Simulation summary

| Crystal | Symmetry | System | Method | Remark | ⁶⁷Zn electric quadrupole coupling e²qQ/h [MHz] | net unpaired spin inside the atomic Voronoi polyhedron [electrons] |
|---|---|---|---|---|---|---|
| wurtzite ZnO | P63mc | Sb on Zn's site, charge +2, spin 1/2, about C3v symmetry, nucleus: Zn with 4 O at 1.93 to 2.09 Å, 3.35 Å from the atom with the most spin, mean of 3 alike | r2SCAN on HSE06 geometries | this charge is never the stable one | 22.5 | 0.003 |